Computed values

With vdW-DF3-opt1, we obtain for the neutral point defect V_{Ni} in tetragonal CaNiCuSi2 (I-4m2) (periodic cell with 25 atoms) a density of states within about 0.4 eV of the Fermi level of 0.475 states/eV per atom. With DFT-PBEsol, we obtain for the (100) surface of CeNi2P2 (I4/mmm) (3.9 Å film) a calculated band gap of 0.00 eV. With DFT (r2SCAN), we obtain for the (001) surface plane of orthorhombic CaNiSi2 (Cmcm) (t_film = 7.8 Å) a mean distance to the nearest neighbour of 2.484 Å, a distance between the film's outermost nuclei of 6.078 Å and a shortest distance between two atoms of 2.267 Å. Calculations on orthorhombic YSc2GaO (Cmcm) with HSEsol+SOC (remark: doubtful: it includes the strain energy of another functional's geometry) yield an energy of mixing from Y3GaO and Sc3GaO in the Cmcm structure of 58.35 meV/atom.